Simulation summary

With MACE-MPA-0 (machine-learned potential), we obtain for In6AsSb5 in Cm a volume of 35.0 Å³/atom.

Calculations on ScIn2GaO6 in P-6m2 with MACE-MPA-0 (machine-learned potential) yield a K0 of 152 GPa.

Calculations on Ca2ZnN2 in I4/mmm ((001) in-plane biaxial strain of +0.8%) with DFT (PBEsol) (remark: doubtful) yield a mean high-frequency relative permittivity of 6.421 and a mean long-wavelength refractive index of 2.534.

Calculations on K6ZnSe4 in P6_3mc with DFT (r2SCAN) yield a length of lattice vector a of 10.19 angstrom, a lattice parameter c of 7.900 angstrom, a mass density of 2.878 g/cm^3 and a mean nearest-neighbor separation of 2.942 angstrom.

With SevenNet-0 (machine-learned potential), we obtain for Ti2SnSiO8 in Pmmm a frequency of the lowest Γ-point optical mode (negative values denote imaginary frequencies) of -157.4 cm⁻¹.

As measured, PbSe (Fm-3m) has a bulk modulus of 54.1 GPa (298 K). With revTPSS, we obtain for clausthalite (PbSe) a K0 of 53 GPa.

With MACE-MPA-0 (machine-learned potential), we obtain for a two-dimensional crystal of Sb2SeTe2 (+0.5% uniaxial strain along the shortest lattice vector) a frequency of the lowest Γ-point optical mode (negative values denote imaginary frequencies) of 49.37 cm⁻¹.

Calculations on InGaAlN3 in Cc ((100) in-plane biaxial strain of +1.2%) with PET-OMAD-S (machine-learned potential) yield a volume of 12.4 Å³/atom.

Calculations on Au7GeSi in P3m1 with WC yield a near-Fermi-level density of states (DOS, window half-width ≈ 0.2 eV) of 0.327 states/eV per atom.

Calculations on ZrTiGe2Si2 in C2 (+2% biaxial strain in the (001) plane) with LDA (VWN) yield a near-Fermi-level density of states (DOS, window half-width ≈ 0.2 eV) of 0.364 states/eV per atom.

With PET-OMat-S (machine-learned potential), we obtain for Ta2WCN2 in Pm an E_form of -0.62 eV atom⁻¹.

With PBE0, we obtain for RbKCl2 in P4/mmm (-2.4% uniaxial strain along [001]) a calculated bandgap energy of 6.85 eV.

With DFT-LDA, we obtain for CsCdI2Br in Fmmm a volume of 35.8 Å³/atom.

With AM05, we obtain for rutile VO2 in P4_2/mnm (under 6 GPa) a total magnetic moment per atom of 0.32 Bohr magnetons per atom.

With DFT (PBE), we obtain for B20 RuSi (remark: without LO-TO splitting) an ω_max(Γ) of 434 cm⁻¹.

With revPBE, we obtain for L12 Pd3Sn in Pm-3m a calculated bandgap energy of 0.00 eV.